With GGA-PBEsol, we obtain for the step along [011] on the Al-ended (100) surface of NiAl (space group Pm-3m) (unreconstructed, one layer high, from the vicinal (5 -1 1) surface with terraces 10.1 Å wide, lowest-energy edge termination in PBEsol at midway chemical potentials, whose least coordinated atom is Al with 7 neighbours, with 1 fewer Al atom per period than the crystal and its terraces would have) (remark: such dipoles came out smaller than the few measured ones) a step dipole moment per period (positive if it lowers the work function) of -0.163 D.
Calculations on the reaction CH4* → CH3* + H* on Rh(111) with r2SCAN+rVV10//rev-vdW-DF2 (remark: the same calculation in rev-vdW-DF2 missed its lab check; the slab's lower magnetic state isn't used) yield an activation barrier from the adsorbed reactant of 0.58 eV and an energy of the transition state relative to the gas-phase reactant of 0.37 eV.
Calculations on the reaction O-H* + Ru(chd)(CO)3 → O-Ru(CO)3(chd·H)* (Ru(chd)(CO)3 = tricarbonyl(1,3-cyclohexadiene)ruthenium) at a full inhibitor layer of trimethoxy(propyl)silane (bound by Si(nPr)(OMe)3 + H* → SiC5H13O2* + CH4O; 2.8 per nm²) on a-SiO2 (4.1 OH/nm²) (1.45 nm² cell, gas at 10 Pa) with transition-state theory on optB88-vdW//r2SCAN+rVV10 (remark: not checked against measurements; from a constrained structure, not a true saddle; one patch of a glass that a learned potential made; the final products' energy is unknown; the slab has a lower form; with estimated vibrations) yield a log10 of the net rate per site in s⁻¹, ignoring competing reactions (150 °C) of -63.1, a log10 of the net rate per site in s⁻¹, ignoring competing reactions (250 °C) of -51.4 and a log10 of the net rate per site in s⁻¹, ignoring competing reactions (350 °C) of -43.4.
With PBE0-D3(BJ)//ωB97X-D3(BJ), we obtain for the gas-phase ion-pair formation e⁻ + ZnH(OEt) → ZnH⁻ + OEt⁺ (rearranged) + e⁻ (remark: not checked against measurements) a thermochemical threshold energy at 0 K of 9.11 eV.
With HSE06, we obtain for Ga on Si's site in zinc-blende GeSi (space group F-43m) (remark: not checked against measurements) a highest stable charge of 0.00 e and a lowest stable charge of -1 e.
With RPBE, we obtain for copper on Ru sites in the RuAl(110) / N-terminated TiN(111) coincidence interface (one solute atom per 1.64 nm², matched at 13:21 surface cells, rotated by 11.3°, TiN strained by 1.7% and -1.2%) (remark: the same calculation in r2SCAN missed its lab check; an idealized interface, with no sites tried inside the TiN) a Rice-Wang change in the work of separation per solute atom (negative if embrittling) (solute on the RuAl fracture surface) of -0.12 eV.
Calculations on the initial uptake of bis(ethylcyclopentadienyl)ruthenium after the inhibitor aniline (100 Pa; a layer with a one-molecule gap in each cell wherever it stays) on wurtzite CoO(0001) with 5.7 bridging OH per nm² (a model of cobalt's native oxide) versus methylated amorphous SiO2 (a model of SiOCH), with 2.8 Si-CH3 and 1.4 OH per nm² (precursor at 10 Pa) with transition-state theory on r2SCAN+rVV10 (no better than guessing on published processes) (remark: this method missed its lab check on sticking probabilities; first steps on ideal surfaces, not a film's selectivity; one patch of a glass that a learned potential made; the slab may have a lower form; this approach missed its lab check on selectivity; uptake on SiOCH is rough; uptake on oxidised Co is rough) yield a log10 of the uptake rate on oxidised Co over that on SiOCH (250 °C) of -1.5.
Calculations on the ligand transfer O* + NbF5 → O-NbF4* + F*, which hands F to a top Mo atom (originally bonded to 6 O) on bare α-MoO3(010) (1.29 nm² cell) with r2SCAN+rVV10 (remark: the slab may be too thin) yield a Bader charge of the reacting Mo atom at the transition state of 2.89 e, a Bader charge of the reacting O atom at the transition state of -1.00 e, a Bader charge of the reacting Nb atom at the transition state of 3.05 e and a Bader charge of the reacting F atom at the transition state of -0.64 e.
Calculations on interstitial H near the interface of monoclinic HfO2(001) on amorphous SiO2 (0.5 Å into the amorphous SiO2 from interface 1, bonded to 1 O at charge +1, bonded to 2 Hf at charge -1) with HSE06 (remark: one site in one model; its depth differs with its charge) yield a net spin moment (charge state -1) of 0.00 μB, a length of the H atom's shortest bond, to Hf (charge state -1) of 1.964 Å and an intrinsic atomic orbital (IAO) charge of the H atom (charge state -1) of -0.27 e.
Calculations on a Ge substitutional on N (GeN) in gallium nitride (net spin 2 μB at charge +3 and 3 μB at charge +2) with HSE06 (remark: one charge is never the lowest (negative U); the same atoms are lower as another defect; the spin is unsure; a lower electronic state was found; one vibration describes it poorly; such values missed their lab check) yield a Huang Rhys factor (charge +3, from the geometry of charge +2) of 22, an effective phonon energy (charge +3, along the +3/+2 configuration coordinate) of 31 meV, a Huang Rhys factor (charge +2, from the geometry of charge +3) of 76, an effective phonon energy (charge +2, along the +3/+2 configuration coordinate) of 30 meV and an emission width at 0 K (electron capture at charge +3) of 0.36 eV.
With LAK on r2SCAN geometries, we obtain for an O atom (bonded to 2 In and 1 Ga at 1.84 to 2.23 Å) in amorphous indium-gallium oxide (1:1 In:Ga) (defect-free, quenched sample 2) (remark: such values missed their lab check; a learned potential made the glass; the sign means little, as η is near 1) a quadrupole coupling C_Q of ¹⁷O of -3.92 MHz.
Calculations on tellurium atom replacing selenium in a free-standing 1T-HfSe2 monolayer with rev-vdW-DF2 yield a most stable charge with Fermi level in mid gap of 0.00 e.